Within PET-OMat-S (machine-learned potential), HfTaNb$_2$N$_4$ (space group C2/m, No. 12) is found to have a mean atomic volume of 11.2 Å3/atom. Tl2As2SnS6 (space group P-3) (-1.2% biaxial strain in the (0001) plane) was studied in LDA, where its electron effective mass m* equals 0.40 m_0. Within PBE+D3(BJ), half-Heusler LuAuSn ([001] axis strained uniaxially by -0.8%) is found to have a DOS near E$_F$ (about ±0.2 eV) of 0.076 states/eV per atom. Ni$_3$Sb$_2$O$_7$ (space group Cmc2$_1$, No. 36) was studied in PBE+U, where its mean atomic volume equals 11.8 Å3/atom.